Calculated properties

Within r2SCAN, tetragonal KFe2P2 (I4/mmm, tetragonal) is found to have a site magnetic moment (max.) of 2.60 μB, a magnetization of 0.00 T and an energetic preference for ferromagnetism over the lowest-lying alternative ordering of -251 meV per magnetic atom. Within r2SCAN, monoclinic GdOF (C2/m, monoclinic) is found to have a site magnetic moment (max.) of 6.83 μB, a magnetization of 0.00 T and an energetic preference for ferromagnetism over the lowest-lying alternative ordering of -5 meV per magnetic atom. rhombohedral AgGdO2 (R-3m, rhombohedral) was studied in r2SCAN, where its site magnetic moment (max.) equals 6.86 μB, its magnetization equals 0.00 T and its energetic preference for ferromagnetism over the lowest-lying alternative ordering equals -4 meV per magnetic atom. Within r2SCAN+rVV10, monoclinic Eu3Bi2S6 (C2/m, monoclinic) (remark: the magnetic order is undecided) is found to have a site magnetic moment (max.) of 6.79 μB, a magnetization of 0.00 T, a Fermi-level spin polarization magnitude of 0.0 % and an energetic preference for ferromagnetism over the lowest-lying alternative ordering of -1 meV per magnetic atom.